compound, theory, remark, result
oP10-CrB4 (101)/cubic zinc sulfide (100), r2SCAN+rVV10, this method failed a lab check: work of separation, work of separation (WoS) 1.45 J m-2
cubic strontium titanate (100)/orthorhombic calcium zirconate (010), r2SCAN+rVV10, -, work of separation (WoS) 2.96 J m-2; minimum atom–atom distance between film and substrate 1.92 Å; dipole-induced potential shift at the interface 1.74 eV
face-centered cubic lead (100)/tetragonal Nb5Ge3 (110), r2SCAN+rVV10, -, work of separation (WoS) 2.24 J m-2; minimum atom–atom distance between film and substrate 2.94 Å; ΔΦ (Pb relative to Nb5Ge3) -0.103 eV
ferroelectric orthorhombic hafnium oxide (110)/cubic cadmium sulfide (110), r2SCAN+rVV10, -, work of separation (WoS) 0.952 J m-2; minimum atom–atom distance between film and substrate 2.17 Å; dipole-induced potential shift at the interface -0.927 eV